Calculations on BeP₂N₄ (No. 148) (element: Be, hole: whole) with r2SCAN, with a whole hole yield a first inflection point of the Be K-edge with a full core hole of 116.0 eV, a Be K-edge first-peak energy with a full core hole of 116.5 eV, a X-ray absorption cross section at the first maximum of the beryllium K edge in the full-core-hole approximation of 7.12 Mb and a Be K-edge XAS energy at maximum intensity, E_max (FCH) of 116.5 eV.